Computed values

hybrid DFT (HSE06) run on substitutional carbon (C_O) with additional hydrogen near the a-Al2O3/a-InGaZn4O7 heterointerface, 6.6 Å from interface 1 on the amorphous InGaZn4O7 side (remark: one site in one model; this method missed its lab check) finished: isotropic In-115 hyperfine coupling of the atom with the most spin (charge state +4) = 3307.1 MHz